DFT results

formula	space group	system	theory	remark	calculated gap between filled and empty levels [eV]
BC8 Si	-	Ni_Si, substituted fraction x = 1/64	GFN1-xTB (tight binding)	-	0.000
Ga₆InAs₆Sb	Cm	Cd_Ga (site 5 of 6), substituted fraction x = 1/18	r2SCAN	-	0.000
ordered Hf₀.₅Zr₀.₅S₀.₅Se₁.₅	P3m1	Sb_S (next to 3 Zr), substituted fraction x = 1/6	r2SCAN	-	0.000
ordered In₀.₅Ga₀.₅P₀.₂₅Sb₀.₇₅	Cm	P_Sb⁰ (site 6 of 6), 48-atom supercell	r2SCAN	-	0.000
CdC₂O₄	P2₁/c	B_C, substituted fraction x = 1/8	PBEsol	-	0.599
AlBa₂SiP	P-1	V_P⁰, 30-atom supercell	GAM	-	0.000
AlPdZrLi	F-43m	Be_Li, substituted fraction x = 1/8	HSE06	-	0.000
AlIn₅P₄Sb₂	P1	As_P (site 2 of 4), substituted fraction x = 1/8	PBEsol	-	0.000
clinopyroxene MgGeO₃	-	Ru_Ge, substituted fraction x = 1/8	SOGGA11	-	0.908
Sc₂Sr₂BaO₆	I4/mmm	Bi_Sr, substituted fraction x = 1/6	r²SCAN+D3(BJ)	-	0.000
Ga4TeS3	P3m1	neutral Te-on-Ga antisite (site 4 of 4), 32-atom cell	r²SCAN+D3(BJ)	doubtful: the moment doesn't fit the electron count, so bands are partly filled on this k-mesh	0.000
ordered In₀.₂Ga₀.₈As₀.₄Sb₀.₆	Cm	Se_Sb (next to 4 Ga), substituted fraction x = 1/9	HSE06	-	0.000
ordered In₀.₆Ga₀.₄As₀.₄Sb₀.₆	F222	Zn_In (next to 4 As), substituted fraction x = 1/9	PBEsol	-	0.000
pyrite-type PbO2	Pa-3	Pt substituting for Pb, 1 in 8	HSE03	-	0.044
NpB₆	P4/mmm	-	r2SCAN	-	0.000
L12 SnPd₃	Pm-3m	Mo_Sn, substituted fraction x = 1/8	PBEsol	doubtful: the moment doesn't fit the electron count, so bands are partly filled on this k-mesh	0.000